DFT results

[GW (G0W0@r2SCAN)] ZnInAsTe [R3m, rhombohedral]: calculated min. direct gap = 1.12 eV, Z_VBM = 0.76, Z factor at the conduction band edge = 0.78, calculated SOC-corrected band gap = 0.94 eV, calculated lowest direct energy gap with spin–orbit effects = 0.94 eV
[HSE06] RbKCeF6 [P-31c]: calculated min. direct gap = 5.56 eV, calculated SOC-corrected band gap = 5.39 eV, calculated lowest direct energy gap with spin–orbit effects = 5.39 eV
[HSE06] Ag₂SiAs₂ [I4̄2d, tetragonal]: calculated min. direct gap = 0.56 eV, calculated SOC-corrected band gap = 0.55 eV
[HSE06] Cs₂Ac₂Ti₃O₁₀ [I4/mmm, tetragonal]: calculated min. direct gap = 3.52 eV, calculated SOC-corrected band gap = 3.40 eV, calculated lowest direct energy gap with spin–orbit effects = 3.40 eV